First-principles data

When a free-standing (011) film of 8 cation layers cut from polar orthorhombic (Pca21) HfO2 (polar axis c, with 1 × (OH⁻ added on the positive face and H⁺ added on the negative face) per 37 Å² cell) is calculated with HSE06 on r²SCAN+rVV10 geometries (remark: not checked against measurements; the bare film is only metastable; sensitive to the arrangement of H), the ionisation energy minus that of the adsorbate-free film (taken from the bulk valence band edge, mean of both sides) is 0.54 eV.
When a free-standing (-101) film of 8 cation layers cut from monoclinic (P21/c) ZrO2 (with 4 H2O taken up on each face per 35 Å² cell) is calculated with r²SCAN+rVV10 (remark: not checked against measurements; some molecules are loosely bound and turn easily; sensitive to the arrangement of H), the ionisation energy minus that of the adsorbate-free film (taken from the bulk valence band edge, mean of both sides) is 0.33 eV.
When a freestanding Hf0.5Zr0.5O2 membrane with (110) faces and 6 cation layers, derived from the tetragonal P42/nmc polymorph (3.6 x 3.6 x 5.2 Å reference cell for hkl, interleaved Hf and Zr planes, top and bottom surfaces each with 2 HF adsorbed per 26 Å² cell) is calculated with r²SCAN+rVV10 (remark: not checked against measurements; the bare film is only metastable; it may have no barrier to the lower form; sensitive to the arrangement of H; only metastable), the ionisation energy minus that of the adsorbate-free film (taken from the bulk valence band edge, mean of both sides) is -0.62 eV.